Ba2Mg3Al (space group R-3m); HSEsol; calculated band gap 0.00 eV
ScAuC2 (space group Amm2), on the lattice of ScNiC2; PBEsol; calculated band gap 0.00 eV
HfVSe3Te (space group P3m1), on the lattice of HfSnSe3Te; HSE06+D3(BJ); calculated band gap 0.00 eV
potassium hexafluoroosmate(V) (space group R-3m); HSE12; calculated band gap 4.32 eV
Ga3Al2Bi3Sb2 (space group C2); LDA; calculated band gap 0.00 eV
LaAgCdSb2 (space group P3m1), +1.5% shear strain between [11-20] and [1-100]; DD-r²SCANH; calculated band gap 0.66 eV
CuBOSe (space group Cc), at 3 GPa; HISS+SOC; calculated band gap 2.91 eV
In2GaAlP3Sb (space group Cm); HISS; calculated band gap 1.23 eV
In7NP6 (space group I-4m2); DD-r²SCANH; calculated band gap 1.00 eV
Ge2Sn4Se5Te (space group P3m1); HSE12; calculated band gap 0.60 eV
Y2Hf2GeSi (space group P4mm), on the lattice of Y2Ti2GeSi; SCAN; calculated band gap 0.00 eV
SnZn3SSe3 (space group P3m1); DSH; calculated band gap 1.32 eV
YZrPSe (space group R3m); HSE06; calculated band gap 0.00 eV
LaCdO2Br (space group I4mm); HSE06; calculated band gap 2.58 eV
CuCdGaS3 (space group Cm), +3% biaxial strain in the (001) plane, other dimensions held; PBE0; calculated band gap 1.90 eV
GaAl3Sb4 (space group R3m); SCAN0; calculated band gap 1.89 eV